compound & symmetry & system & lab value & theory & remark & result \\
\hline
NaAgGa2Se4 & I-42m & - & - & LDA & doubtful & harmonic mean of the directional hole effective masses 0.792 m_e \\
La6AsP4Bi & C2/m & - & - & r²SCAN & - & mean distance between the lanthanum site and the 6 closest atoms 3.096 angstrom \\
MoSe2 (molybdenum diselenide) & P-6m2 & at a pressure of 1 GPa & MoSe2 (2H, P63/mmc) at ambient pressure: refractive index = 3.26 (at 400 nm, Kramers-Kronig reflectivity) & r2SCAN+D3(BJ) & - & strong optical absorption onset E_onset at 10 μm⁻¹ 1.773 eV; reflectivity R(λ = 589 nm) 41.00 %; real part of the complex refractive index at 589 nm 4.466; k (589 nm) 0.634; real part of the complex refractive index at 193 nm 1.472; k (193 nm) 2.426 \\
W2Mo2S7Te & P3m1 & +0.8% axial strain in the [11-20] direction & - & HSE06+D3 & - & calculated bandgap energy 0.88 eV \\
Ge5Si7C4 & Pm & -1% axial strain in the [001] direction & - & PBEsol & - & average volume per atom 15.4 Å^3/atom \\
FeLiCsS2 & Cmme & FM configuration & - & PBEsol & - & total magnetic moment per atom 0.80 Bohr magnetons per atom \\
C10H6I6N2O2 & P-1 & - & - & LDA & - & harmonic mean of the directional hole effective masses 1.636 m_e \\
Pb5Mg2Se2Te5 & R3m & - & - & GFN1-xTB (tight binding) & - & average volume per atom 26.4 Å^3/atom \\